Simulation summary

Within CCSD(T)//ωB97X-D3(BJ), the formation of the CO⁺/Ru(C2H4)(CO)⁻ ion pair in electron collisions with free Ru(C2H4)(CO)2 molecules (remark: not checked against measurements) is found to have a thermodynamic threshold energy at 0 K of 14.62 eV.
ion-pair production in the gas phase (e + Zr(SH)2 → Zr(SH)⁺ + SH⁻ + e) was studied in ωB97M-V//ωB97X-D3(BJ) (remark: not checked against measurements; a ground state's spin is unsure), where its thermodynamic threshold energy at 0 K equals 8.14 eV.
gas-phase negative ion formation via e⁻ + CF2ICF2I → CF2ICFI + F⁻ (parent molecule: tetrafluoro-1,2-diiodoethane) was studied in CCSD(T)//ωB97X-D3(BJ) (remark: not checked against measurements), where its thermodynamic threshold energy at 0 K equals 1.45 eV.
PF3⁻ formation by electron attachment to gas-phase PF4 with loss of a neutral fluorine atom was studied in B2GP-PLYP-D3(BJ)//ωB97X-D3(BJ) (remark: not checked against measurements), where its thermodynamic threshold energy at 0 K equals 2.70 eV.
Within B2GP-PLYP-D3(BJ)//ωB97X-D3(BJ), the gas-phase dissociative electron attachment e⁻ + Cu(acac) → Cu⁻ + acac (acac: acetylacetonato) (remark: not checked against measurements) is found to have a thermodynamic threshold energy at 0 K of 2.46 eV.
Within ωB97M-V//ωB97X-D3(BJ), the process WF6(g) + e⁻ → WF5(g) + F⁺(g) + 2e⁻ (remark: not checked against measurements) is found to have a thermodynamic threshold energy at 0 K of 22.34 eV.
Within PBE0-D3(BJ)//ωB97X-D3(BJ), the gas-phase dissociative ionization e⁻ + SiF3(hfac) → SiF2(hfac)⁺ + F + 2 e⁻ (hfac: hexafluoroacetylacetonato) (remark: not checked against measurements) is found to have a thermodynamic threshold energy at 0 K of 12.25 eV.
dissociative electron capture by gaseous CF3OO to form the CF3⁻ anion and neutral O2 (parent molecule: trifluoromethylperoxyl radical) was studied in B2GP-PLYP-D3(BJ)//ωB97X-D3(BJ) (remark: not checked against measurements), where its thermodynamic threshold energy at 0 K equals -0.22 eV.
Within r2SCAN-D4//ωB97X-D3(BJ), the gas-phase dissociative ionization e⁻ + In(vinyl)3 → In(vinyl)2 + C2H3⁺ + 2 e⁻ (remark: not checked against measurements) is found to have a thermodynamic threshold energy at 0 K of 11.53 eV.
the gas-phase ion-pair formation e⁻ + AsHCl2 → AsCl2⁺ + H⁻ + e⁻ was studied in B2GP-PLYP-D3(BJ)//ωB97X-D3(BJ) (remark: not checked against measurements), where its thermodynamic threshold energy at 0 K equals 10.76 eV.
Within CCSD(T)//ωB97X-D3(BJ), the gas-phase dissociative electron attachment e⁻ + Si(OMe)4 → Si(OMe)3⁻ + OCH3 (remark: not checked against measurements) is found to have a thermodynamic threshold energy at 0 K of 3.99 eV.
the gas-phase dissociative electron attachment e⁻ + CrS2 → CrS⁻ + S was studied in CCSD(T)//ωB97X-D3(BJ) (remark: not checked against measurements; some of this molecule's thresholds have a large triples correction), where its thermodynamic threshold energy at 0 K equals 1.66 eV.
the gas-phase dissociative electron attachment e⁻ + Ir(allyl)(CO)3 → Ir(CO)3 + allyl⁻ was studied in ωB97M-V//ωB97X-D3(BJ) (remark: not checked against measurements), where its thermodynamic threshold energy at 0 K equals 2.42 eV.
the gas-phase dissociative electron attachment e⁻ + SnMe3(OH) → SnMe2(OH)⁻ + CH3 was studied in r2SCAN-D4//ωB97X-D3(BJ) (remark: not checked against measurements), where its thermodynamic threshold energy at 0 K equals 0.84 eV.
Within PBE0-D3(BJ)//ωB97X-D3(BJ), the gas-phase dissociative ionization e⁻ + POCl2 → POCl + Cl⁺ + 2 e⁻ (remark: not checked against measurements) is found to have a thermodynamic threshold energy at 0 K of 14.84 eV.
the appearance of Mo⁺ from gas-phase MoS under electron impact (co-products: S + 2 e⁻) was studied in ωB97M-V//ωB97X-D3(BJ) (remark: not checked against measurements), where its thermodynamic threshold energy at 0 K equals 10.56 eV.
Within B2GP-PLYP-D3(BJ)//ωB97X-D3(BJ), gas-phase negative ion formation via e⁻ + MoSCl4 → MoCl4 + S⁻ (remark: not checked against measurements) is found to have a thermodynamic threshold energy at 0 K of 1.39 eV.
Within CCSD(T)//ωB97X-D3(BJ), gas-phase negative ion formation via e⁻ + MnBr3 → MnBr2 + Br⁻ (remark: not checked against measurements) is found to have a thermodynamic threshold energy at 0 K of -2.29 eV.
the gas-phase dissociative electron attachment e⁻ + Si(NMe2)(OEt) → Si(OEt)⁻ + NMe2 was studied in r2SCAN-D4//ωB97X-D3(BJ) (remark: not checked against measurements), where its thermodynamic threshold energy at 0 K equals 3.10 eV.
Within PBE0-D3(BJ)//ωB97X-D3(BJ), the process LuF2(g) + e⁻ → LuF(g) + F⁺(g) + 2e⁻ (remark: not checked against measurements) is found to have a thermodynamic threshold energy at 0 K of 23.23 eV.
Within r2SCAN-D4//ωB97X-D3(BJ), the gas-phase ion-pair dissociation e⁻ + CH2Cl → CH2⁺ + Cl⁻ + e⁻ (remark: not checked against measurements) is found to have a thermodynamic threshold energy at 0 K of 11.07 eV.
the C2H4⁺ + Ir + 2e⁻ fragmentation channel of gas-phase Ir(C2H4) under electron ionization was studied in r2SCAN-D4//ωB97X-D3(BJ) (remark: not checked against measurements; includes a large, rough spin-orbit shift), where its thermodynamic threshold energy at 0 K equals 12.38 eV.
Within CCSD(T)//ωB97X-D3(BJ), the gas-phase ion-pair formation e⁻ + CH2=CHCN → CHCHCN⁺ (rearranged) + H⁻ + e⁻ (parent molecule: acrylonitrile) (remark: not checked against measurements) is found to have a thermodynamic threshold energy at 0 K of 13.11 eV.
Within ωB97M-V//ωB97X-D3(BJ), the gas-phase dissociative electron attachment e⁻ + ScCl2(OEt) → ScCl(OEt)⁻ + Cl (remark: not checked against measurements) is found to have a thermodynamic threshold energy at 0 K of 4.23 eV.
the gas-phase dissociative electron attachment e⁻ + InH2(NEt2) → InH(NEt2) + H⁻ was studied in ωB97M-V//ωB97X-D3(BJ) (remark: not checked against measurements), where its thermodynamic threshold energy at 0 K equals 2.31 eV.
Within r2SCAN-D4//ωB97X-D3(BJ), the gas-phase ion-pair formation e⁻ + W(C6H6)(CO)2 → W(CO)2⁻ + C6H6⁺ + e⁻ (remark: not checked against measurements) is found to have a thermodynamic threshold energy at 0 K of 10.77 eV.
Within PBE0-D3(BJ)//ωB97X-D3(BJ), the gas-phase ion-pair dissociation e⁻ + WOBr → WBr⁺ + O⁻ + e⁻ (remark: not checked against measurements) is found to have a thermodynamic threshold energy at 0 K of 13.80 eV.
the gas-phase ion-pair dissociation e⁻ + CoF3 → CoF2⁺ + F⁻ + e⁻ was studied in PBE0-D3(BJ)//ωB97X-D3(BJ) (remark: not checked against measurements), where its thermodynamic threshold energy at 0 K equals 10.80 eV.
the gas-phase ion-pair dissociation e⁻ + GeHBr2 → GeBr2⁺ + H⁻ + e⁻ was studied in B2GP-PLYP-D3(BJ)//ωB97X-D3(BJ) (remark: not checked against measurements), where its thermodynamic threshold energy at 0 K equals 10.36 eV.
the gas-phase dissociative ionization e⁻ + Ga(vinyl)2 → Ga(vinyl)⁺ + C2H3 + 2 e⁻ was studied in B2GP-PLYP-D3(BJ)//ωB97X-D3(BJ) (remark: not checked against measurements), where its thermodynamic threshold energy at 0 K equals 9.65 eV.
Within CCSD(T)//ωB97X-D3(BJ), the gas-phase ion-pair dissociation e⁻ + CH2ClBr → CH2Cl⁺ + Br⁻ + e⁻ (remark: not checked against measurements) is found to have a thermodynamic threshold energy at 0 K of 8.13 eV.
the gas-phase dissociative ionization e⁻ + WOI → WI + O⁺ + 2 e⁻ was studied in PBE0-D3(BJ)//ωB97X-D3(BJ) (remark: not checked against measurements), where its thermodynamic threshold energy at 0 K equals 21.09 eV.